AsF5K2O (I4mm, #107) by r2SCAN shifted to the HSE06 gap -> refractive index at 589 nm (E ⊥ c) 1.45, real part of the refractive index for E ∥ c at 589 nm 1.48
Ca2I2S (R-3m, #166) by r2SCAN+rVV10 -> electron density-of-states effective mass 2.6 m0, 300 K effective density of conduction-band states NC 1.1e+20 cm^-3, energy separation to the next conduction band 1.67 eV, valence-band hole effective mass 1.0 m0, mh* (DOS) 1.9 m0, effective valence band density of states (300 K) 6.5e+19 cm^-3
B2CsO6Pa (Pmn21, #31) by r2SCAN meta-GGA -> average QTAIM atomic volume of Cs 39.0 Å³, average QTAIM atomic volume of Pa 16.0 Å³, average QTAIM atomic volume of B 1.8 Å³, average QTAIM atomic volume of O 18.7 Å³
C12H38B4N2O6 (P-1, #2) by r2SCAN + SOC -> VB spin splitting 0.00 meV, α (VB spin splitting) 0.00 eV Å, SOC-induced conduction-band spin splitting 0.00 meV, spin-splitting strength α in the conduction band 0.00 eV Å
U2SnN2 (I4/mmm) by r2SCAN meta-GGA -> absorption cross section per particle volume (C_abs/V) for a small sphere immersed in water, 400 to 700 nm 14 μm²/μm³, absorption cross section per particle volume (C_abs/V) for a small sphere immersed in water, 700 to 1350 nm 5.6 μm²/μm³
SrAuZn2Al (I4mm) by r2SCAN meta-GGA -> 5d-projected electron count per Au site in the occupied bands 9.8, gold 5d band centre (filled states only, Fermi level at zero) -4.93 eV, 3d-projected electron count per Zn site in the occupied bands 10, zinc 3d band centre (filled states only, Fermi level at zero) -7.45 eV, 3p-projected electron count per Al site in the occupied bands 3.3, aluminum 3p band centre (filled states only, Fermi level at zero) -2.40 eV
Ga5In7 (Pmm2, #25) by r2SCAN meta-GGA -> mean net atomic charge of In from Bader analysis 0.07 e, mean net atomic charge of Ga from Bader analysis -0.10 e
AuBi2Hf6 (P-62m, #189) by r2SCAN meta-GGA -> theoretical energy gap 0.00 eV
MoSiP3O11 (R-3c) by r2SCAN+U -> 2p-projected electron count per O site in the occupied bands 5.0, band center ε_2p − E_VBM of occupied O states -4.59 eV
Pd2Pt2Cu3 (C2/m) by r2SCAN meta-GGA -> volume per atom 13.6 A^3/atom
Y2Co17 (R-3m) by r2SCAN meta-GGA -> ρ 8.21 g/cc [experiment: Y2Co17 (Th2Ni17 type, P63/mmc): density 8.003 g/cm³ (X-ray density)]
O12P3Ti2Zn (R-3c, #167) by r2SCAN+U -> volume per atom 12.2 A^3/atom
LaNiPdGa (P-6m2) by r2SCAN meta-GGA -> 450 nm reflectance 46 %, 550 nm reflectance 56 %, 633 nm reflectance 51 %, 650 nm reflectance 49 %
Mg2PdRh2Sc5 (P4/mbm, #127) by r2SCAN meta-GGA -> electronic DOS at the Fermi energy 0.85 per eV per atom
Ca4GaMg (C2/c, #15) by r2SCAN meta-GGA -> electronic DOS at the Fermi energy 1.00 per eV per atom
AuCo2Ta2 (P4/mbm, #127) by r2SCAN meta-GGA -> average interband ε₂ between 800 and 2500 nm 31